crystal, space group, system, theory, remark, result
Cu3AsS4, P-43m, r2SCAN structure, r2SCAN+SOC, -, "resistivity–mean free path product, constant-λ approximation 41.5 ×10⁻¹⁶ Ω m²"
a free-standing (111) film of 3 cation layers cut from polar orthorhombic (Pca21) Hf0.5Zr0.5O2, -, "polar axis c, Hf and Zr in alternate planes, with 4 H2O taken up on each face per 45 Å² cell", LDA on r2SCAN+rVV10 geometries, not checked against measurements; some molecules are loosely bound and turn easily; sensitive to the arrangement of H, vacuum-level shift on going from the negatively to the positively polarised face -2.29 eV
SiHI3* on Ni/Si-terminated NiSi(111), -, -, r2SCAN+rVV10//rev-vdW-DF2, the same calculation in rev-vdW-DF2 missed its lab check on binding energies, Gibbs adsorption energy within the harmonic approximation at 200 °C and 10 Pa 0.48 eV; Gibbs adsorption energy within the harmonic approximation at 300 °C and 10 Pa 0.75 eV; Gibbs adsorption energy within the harmonic approximation at 400 °C and 10 Pa 1.00 eV
amorphous InGaZnO4, -, "Zn atom (bonded to 4 O; to 5 O without the defect; 3.68 Å from the defect) at an O vacancy (charge +2; the missing O was bonded to 3 In and 1 Zn; nearest metals In at 2.2 Å, In at 2.4 Å, Zn at 2.5 Å, In at 2.5 Å and Zn at 3.1 Å)", DFT (r2SCAN), such values missed their lab check; a learned potential made the glass, ⁶⁷Zn quadrupole coupling C_Q (eQV_zz/h) 38.6 MHz; asymmetry ηQ of the quadrupole coupling tensor 0.48
PO2⁻ formation by electron attachment to gas-phase PO2H with loss of a neutral hydrogen atom, -, -, CCSD(T)//ωB97X-D3(BJ), not checked against measurements, reaction threshold energy from thermochemistry at 0 K 0.05 eV
Sn 6-mer on clean Si(100) reconstructed p(2×2) with buckled dimers, -, lowest-energy 3D or upright configuration, r2SCAN+rVV10, -, smallest Sn-Sn separation within the cluster 2.82 Å; closest contact with a surface Si atom 2.63 Å; Hirshfeld-partitioned net spin moment on the supported cluster 0.0 μB; adhesion energy relative to the free cluster frozen in its supported geometry (positive = bound) 9.26 eV
monoclinic HfO2, P21/c, "vanadium on the Hf site, total magnetic moment 1 μB for q = 0 and 2 μB for q = -1", DFT (r2SCAN), "the host also self-traps holes; from an extrapolated curve; such barriers missed their lab check, and real ones can be far lower", classical barrier for hole capture at charge state -1 (configuration-coordinate diagram) 0.39 eV
TiAl, P4/mmm, "N hopping between interstitial positions, along the fastest diffusion direction, in the (001) plane", r2SCAN+rVV10 + harmonic transition-state theory on rescaled r2SCAN geometries and vibrations, "not checked against measurements; run without spin, though r2SCAN would give the crystal moments; reaching this path from the most stable site may cost more", log10 of the diffusion coefficient in m²/s at 100 °C -35.7; log10 of the diffusion coefficient in m²/s at 400 °C -22.6; log10 of the diffusion coefficient in m²/s at 800 °C -16.5; Arrhenius activation energy Ea of diffusion at 400 °C 2.18 eV; log₁₀[D₀/(m² s⁻¹)] at 400 °C -6.2
atomic I adsorbed on Ru/Si-terminated CsCl-type RuSi(110), -, -, r2SCAN+rVV10//rev-vdW-DF2, the same calculation in rev-vdW-DF2 missed its lab check, adsorption energy E_ads (negative = bound) -2.78 eV; ΔEf [HI(g)/H2(g) reference] -1.69 eV
sapphire (Al2O3), -, "N on the O site, neutral defect, S = 1/2, concentration 1 × 10²⁰ cm⁻³, directionally averaged", PBEsol (partly with r2SCAN force constants) + T-matrix and Boltzmann transport, the same calculation in r2SCAN missed its lab check; leaves out scattering by the defect's spin or reorientation, lattice contribution to the thermal conductivity at 200 K 66.8 W/mK; lattice contribution to the thermal conductivity at 400 K 24.5 W/mK; lattice contribution to the thermal conductivity at 600 K 15.6 W/mK
zinc-blende SiGe, F-43m, "vacancy of Ge, an ordered alloy, charge -1, spin 1/2, about Cs symmetry, nucleus: Si with 4 Ge at 2.40 to 2.43 Å, 7.52 Å from the atom with the most spin", r2SCAN on HSE06 geometries, "a lower, rearranged state exists; the state is in doubt; the ground state is unsure; the isotropic part lacks core polarization", A_iso(²⁹Si) -27.0 MHz; ²⁹Si dipolar hyperfine coupling T (A∥ = a_iso + 2T) -4.42 MHz
"amorphous multicomponent oxide with In, Ga and Zn cations in a mole ratio of 5:1:3", -, "O atom (bonded to 2 In and 2 Zn; 3.33 Å from the defect) at interstitial H (charge +1; as a hydroxyl; nearest metals In at 2.3 Å, In at 2.5 Å, In at 2.6 Å, Ga at 2.6 Å and In at 3.2 Å)", LAK on r2SCAN geometries, such values missed their lab check; a learned potential made the glass, ¹⁷O NMR quadrupolar coupling parameter C_Q -2.72 MHz